When a single Co adatom on Co(0001) under 3% of biaxial compression is calculated with transition-state theory on RPBE (remark: not checked against measurements; only a scale, as the barrier is under 3 kT), the rate per path of hopping in the easiest direction (250 °C) is 2.2e+11 s⁻¹ and the rate per path of hopping in the easiest direction (400 °C) is 3.7e+11 s⁻¹.
We ran rev-vdW-DF2 on the band of the umbrella of SiH3 bonded to O (mixed with the O-Si stretch of SiH3 bonded to O; the lower in wavenumber of 2 such; one mode per cell) at the reacting site after the step Hf-O-H* + SiH3(NiPr2) → Hf-O-SiH3* + HNiPr2 (earlier: HfCl4 binds at O-H and loses Cl as HCl, then H2O replaces the grafted group's Cl with OH, releasing HCl (three times)) on (101) surface of α-cristobalite SiO2 with 4.9 Q³ silanols/nm² (1.6 nm² per periodic cell) (remark: not checked against measurements; the product may have lower forms) and found that its infrared intensity (per cell, field normal to the surface) is 550 km/mol.
When a surface N atom (bonded to 5 Ti, and to Si of the adsorbate; 0.3 Å above the adsorbate-free surface's top heavy atom) beside the adsorbed product of the step SiMe3(NMe2) → SiMe3* + NMe2* on clean (100) surface of TiN (adsorbed at a surface density of 0.86 × 10¹⁴ per cm²) is calculated with PBEsol ΔSCF on r²SCAN+rVV10 geometries (remark: its lab check passed, but had no case like this; the product may have lower forms), the core-level N 1s binding energy (from the Fermi level, calibrated to one measured line) is 397.73 eV and the core-level N 1s binding-energy shift (relative to the substrate's own line) is 0.29 eV.
When the aqueous cleavage of the Si-O bond of Si(OH)3-OAs(OH)2 (a cluster model of arsenic-doped oxide) by HF with H3O⁺ (3 more waters included explicitly, 1 mol dm⁻³ etchant with its components already associated, proceeds associatively, not by the lowest path found) is calculated with PBE0-D3(BJ)/SMD//B3LYP-D4 (remark: this method missed its lab check), the Gibbs energy barrier at 25 °C (largest rise from the reactants or any minimum reached first) is 51.0 kJ/mol.
When the gas-phase dissociative ionization e⁻ + CoCp(OH2) → CoCp + H2O⁺ + 2 e⁻ is calculated with ωB97M-V//ωB97X-D3(BJ) (remark: not checked against measurements), the thermochemical threshold energy at 0 K is 13.28 eV.
When the reaction Zn(Me-amd)(C2H5)* → Zn(C2H5)* + Me-amd* on Ru(0001) (Me-amd: N,N'-dimethylacetamidinate) is calculated with r²SCAN+rVV10//rev-vdW-DF2 (remark: the same calculation in rev-vdW-DF2 missed its lab check; no saddle, as the path falls straight to the products; a reactant or product has no intact minimum), the energy of the proposed path's top relative to the gas-phase reactant is -3.69 eV.
When gaseous GaEtCl (name: chloro(ethyl)gallium) is calculated with binary-encounter-Bethe (BEB) theory on Hartree-Fock orbitals with an ωB97M-V threshold (remark: not checked against measurements), the total electron-impact ionization cross section at 8 eV is 0.0178 Å², the total electron-impact ionization cross section at 10 eV is 0.292 Å², the total electron-impact ionization cross section at 12 eV is 0.632 Å², the total electron-impact ionization cross section at 15 eV is 1.97 Å², the total electron-impact ionization cross section at 20 eV is 4.74 Å² and the total electron-impact ionization cross section at 30 eV is 8.41 Å².
When the gas-phase DEA reaction WH2Cl2 + e⁻ → WH2Cl⁻ + Cl is calculated with r²SCAN-D4//ωB97X-D3(BJ) (remark: not checked against measurements), the thermochemical threshold energy at 0 K is 3.06 eV.
We ran harmonic transition-state theory on r²SCAN+rVV10//rev-vdW-DF2 on CH3N(CH2)CH3* → CH3N(CH2)CH2* + H* on the Al-terminated RuAl(100) surface (remark: the same calculation in rev-vdW-DF2 missed its lab check on barriers) and found that its log10 of the forward rate constant in s⁻¹ (200 °C) is -0.9, its log10 of the forward rate constant in s⁻¹ (300 °C) is 1.4, its log10 of the forward rate constant in s⁻¹ (400 °C) is 3.0 and its log10 of the backward rate constant in s⁻¹ (300 °C, per site at unit coverages) is 3.9.
When a (001)-stacked superlattice of perovskite-structured SrTiO3 and CaZrO3 (1/1 cation-layer stacking, stress-free Pc structure) is calculated with r²SCAN+rVV10 (remark: not checked against measurements), the share of O in the valence band edge is 0.95, the share of Ti in the conduction band edge is 0.86 and the share of O in the conduction band edge is 0.11.
When beta-zirconium monosilicide (Cmcm) (c < a < b setting) is calculated with RPBE + Boltzmann transport with electron-phonon scattering (remark: the same calculation in r2SCAN missed its lab check on Hall coefficients for a constant mean free path), the ordinary weak-field Hall coefficient at 295 K (negative if electron-like) (field along a) is -11.0 ×10⁻¹⁰ m³/C, the ordinary weak-field Hall coefficient at 295 K (negative if electron-like) (field along b) is 2.11 ×10⁻¹⁰ m³/C, the ordinary weak-field Hall coefficient at 295 K (negative if electron-like) (field along c) is -19.1 ×10⁻¹⁰ m³/C, the ordinary weak-field Hall coefficient at 295 K (negative if electron-like) (averaged over directions) is -9.30 ×10⁻¹⁰ m³/C and the phonon-limited Hall mobility at 295 K (from the means over directions) is 68 cm²/(V s).
We ran rev-vdW-DF2 on a single Cl-for-Si substitution 2.6 Å under the mixed Si–Ti termination of Ti5Si3(0001) (remark: this method missed its lab check on pure metals) and found that its substitution energy (Cl taken from gaseous HCl minus ½ H2, Si returned to solid Si) is 1.94 eV and its segregation energy (from the like site 5.1 Å deep, negative if this site is favored) is -0.05 eV.
We ran RPBE//rev-vdW-DF2 on adsorbed CH3C(O)CHC(CH2)O on Al/Sc-terminated Al3Sc(111) (remark: the same calculation in rev-vdW-DF2 missed its lab check) and found that its formation energy (against CH4(g), H2O(g) and H2(g)) is 5.52 eV.
We ran DFT-HSE06 on Ga-site Al next to an O self-interstitial in monoclinic IGZO (InGaZnO4) (P2/m) (Ga and Zn ordered in rows, charge +1, spin 1/2, about Cs symmetry, nucleus: In with 6 O at 2.16 to 2.24 Å, 4.62 Å from the atom with the most spin) (remark: the isotropic part lacks core polarization) and found that its isotropic ¹¹⁵In hyperfine coupling a is -10.6 MHz and its axial ¹¹⁵In hyperfine coupling b (A∥ = a + 2b) is 0.20 MHz.
We ran r²SCAN+rVV10 on the reaction [CH3S]* + Ru(EtCp)2 → EtCp* + [CH3S]Ru(EtCp)* (Ru(EtCp)2 = bis(ethylcyclopentadienyl)ruthenium) at a full inhibitor layer of methanethiol (bound by MeSH → CH3S* + ½ H2; 6.1 per nm²) on bare Cu(111) (1.48 nm² cell) (remark: not checked against measurements; a lower path may exist; from a constrained structure, not a true saddle) and found that its transition-state energy (relative to the separated reactants) is 1.43 eV and its activation barrier (from the adsorbed state) is 2.18 eV.
We ran PBE0-D3(BJ) on the gas-phase reaction Si(nPr)(NMe2)3 → Si(NMe2)3 + nPr and found that its Si-C distance to the leaving ligand in the reactant is 1.876 Å, its total Wiberg-Mayer bond order to the leaving ligand is 0.82, its relaxed force constant of the bond that breaks is 278 N/m, its Bader charge on the leaving ligand in the reactant is -0.71 e and its electronic dissociation energy to unrelaxed fragments is 415 kJ/mol.
We ran ωB97M-V//ωB97X-D3(BJ) on the gas-phase reaction InBr3(CO)⁻ (weakly bound complex) → InBr2(CO)⁻ + Br (remark: not checked against measurements) and found that its dissociation energy at 0 K is 2.21 eV.
We ran RPBE//rev-vdW-DF2 on cyclo[CH2CHCHCHCHCH] adsorbed on Si-terminated C49-TiSi2(021) (axes a < c < b) (remark: the same calculation in rev-vdW-DF2 missed its lab check; the surface itself rearranges) and found that its formation energy (against CH4(g) and H2(g)) is 7.84 eV.
When randomly distributed C interstitials in cubic tantalum metal (Ta) (Im-3m) (concentration of 6.0 per 100 host sites) is calculated with r²SCAN on PBEsol geometries, the rough share of the projected density of states at the Fermi level (on Ta) is 100 % and the rough share of the projected density of states at the Fermi level (on C) is 0.0 %.
We ran DFT-r2SCAN on the L12 Al3Sc(111) / 4 atomic planes of W2N (fcc metal with ordered N in half of its octahedral holes)(001) / L12 Al3Sc(111) junction (listed from the bottom up, matched at 3:5:3 surface cells, strained by up to 3.1%, close-packed rows parallel, the two leads twinned) (remark: an idealized interface) and found that its interlayer spacing (between the W2N and the upper Al3Sc) is 2.41 Å, its shortest N-Al distance (between the W2N and the upper Al3Sc) is 2.14 Å, its shortest N-Sc distance (between the W2N and the upper Al3Sc) is 2.32 Å, its shortest W-Al distance (between the W2N and the upper Al3Sc) is 2.66 Å and its shortest W-Sc distance (between the W2N and the upper Al3Sc) is 2.90 Å.
We ran r²SCAN-D4//ωB97X-D3(BJ) on the ionizing collision of an electron with a free SnCl(NH2)2 molecule producing Sn(NH2)2 + Cl⁺ + 2e (remark: not checked against measurements) and found that its thermochemical threshold energy at 0 K is 15.31 eV.
We ran r²SCAN+rVV10 on cobalt-doped tetragonal HfO2 (space group P42/nmc) with Co on 6.25% of its cation sites and compensating vacancies on 3.12% of its O sites (fully relaxed Hf30Co2O62 supercell, one special quasi-random structure) (remark: this method missed its lab check; the tetragonal cell is distorted, and is tetragonal only on average) and found that its energy relative to the polar Pca21 phase is 16.1 meV per formula unit.
We ran scalar-relativistic r²SCAN on a neutral Au atom interacting with a neutral Bi atom in vacuum (collision: head-on, energy: CM frame, electronic state: lowest found) (remark: not checked against measurements) and found that its distance of closest approach (at 300 eV) is 1.071 Å, its distance of closest approach (at 1000 eV) is 0.812 Å and its distance of closest approach (at 3000 eV) is 0.608 Å.
When the reaction HI* → H* + I* on Al/Ni-terminated NiAl(110) precovered with 10.7 O per nm² (0.94 nm² cell) is calculated with harmonic transition-state theory on RPBE//rev-vdW-DF2 (remark: the surface itself rearranges; the saddle is mainly another motion than the bond's breaking), the log10 of the backward rate constant in s⁻¹ (300 °C, per site at unit coverages) is 4.3.
When the etch step (*Si)2(*SiH)SiF + H2O(g) → (*Si)2SiF(OH) + *SiH2 (H2O breaking the Si-Si dimer bond) on mono-H-terminated Si(100)-(2×1) (one H bonded to each dimer atom) (1.18 nm² slab cell) is calculated with transition-state theory on HSE06-D3(BJ)//r²SCAN+rVV10 (remark: r2SCAN+rVV10 missed its lab check on barriers), the log10 of the rate of crossing the barrier in s⁻¹ (from the gas at 1 Torr, per free site, 25 °C) is -12.2, the log10 of the rate of crossing the barrier in s⁻¹ (from the gas at 1 Torr, per free site, 250 °C) is -6.0, the log10 of the rate of crossing the barrier in s⁻¹ (from the gas at 1 Torr, per free site, 600 °C) is -2.5, the log10 of the rate constant of crossing the barrier in s⁻¹ (from the adsorbed state, 25 °C) is -6.0 and the log10 of the rate constant of crossing the barrier in s⁻¹ (from the adsorbed state, 250 °C) is 1.5.
We ran rev-vdW-DF2 on the reaction CH2CCHC* → CH2CCC* + H* on Co/Si-terminated CoSi(100) (remark: this method missed its lab check) and found that its activation barrier from the adsorbed reactant is 1.16 eV.
We ran HSE06 (relaxed in HSE06) on chlorine substituting for oxygen in amorphous indium gallium zinc oxide (In:Ga:Zn = 5:1:6) (O site with d(O–Ga) = 1.82 Å and d(O–In) = 2.13, 2.19 Å in the defect-free cell) (remark: a learned potential made the glass; not checked against measurements; one site in one model) and found that its transition level below conduction band (+1/-1) is -1.47 eV.
When one Nb atom on free-standing pristine hexagonal bilayer SiO2 (at its deepest site) is calculated with r²SCAN+rVV10, the distance from the sheet's mid-plane is 2.62 Å, the Bader charge of Nb is 1.08 e, the Hirshfeld moment of Nb is 2.60 μB, the net spin moment is 3 μB, the shortest Nb-O distance is 1.95 Å and the shortest Nb-Si distance is 2.46 Å.
We ran DFT-r2SCAN on a Ga atom (bonded to 5 O at 1.83 to 2.06 Å) in amorphous Ga2O3 (defect-free, quenched sample 3) (remark: such values missed their lab check; a learned potential made the glass) and found that its quadrupole coupling C_Q of ⁷¹Ga is -11.4 MHz and its field-gradient asymmetry η is 0.34.
We ran ωB97M-V without VV10//ωB97X-D3(BJ) on gaseous AlMe3(PH3) (name: trimethyl(phosphine)aluminium) (remark: not checked against measurements) and found that its mean static electronic polarizability is 14.4 Å³.
When the gas-phase reaction Ni(acac)2 + NH3 → Ni(NH2)(acac) + Hacac (acac: acetylacetonato) is calculated with r²SCAN-D4//PBE0-D3(BJ) (remark: not checked against measurements; a ground state's spin is unsure; the program warned about an electronic state), the reaction enthalpy at 298 K is 135.4 kJ/mol.
When a Zn atom (bonded to 4 O; 3.62 Å from the defect) at an O vacancy (charge 0; the missing O was bonded to 2 In and 2 Zn; nearest metals In at 1.4 Å, Zn at 2.1 Å, In at 2.7 Å, Zn at 3.2 Å and Zn at 3.3 Å) in amorphous In-Zn-O with In:Zn = 1:3 is calculated with DFT-r2SCAN (remark: such values missed their lab check; a learned potential made the glass; includes a lasting rearrangement of the glass), the quadrupole coupling C_Q of ⁶⁷Zn is 16.8 MHz and the field-gradient asymmetry η is 0.68.